[rev-vdW-DF2 on r²SCAN+rVV10 geometries] single Re adatom on a free-standing pristine 1T-PtS2 monolayer (remark: not checked against measurements; assumes that the spin changes freely; at its deepest site the atom has taken the place of one Pt, which it pushed off): out-of-plane migration barrier through the layer, starting at the deepest site = 1.61 eV